1. bare Mo(110), surface Mo atom (bonded to H and 10 Mo, and to 2 C of the adsorbate; 0.2 Å above the adsorbate-free surface's top heavy atom) beside intact adsorbed (benzene)(1,3-cyclohexadiene)ruthenium, coverage 0.89 per nm²: RPBE ΔSCF on r²SCAN+rVV10 geometries (remark: its lab check passed, but had no case like this; partly dissociated, with a bond stretched by over 18%) Mo 3d5/2 binding energy (referenced to the Fermi level, calibrated to one measured line) 228.05 eV, Mo 3d5/2 relative binding energy (substrate line set to zero) 0.16 eV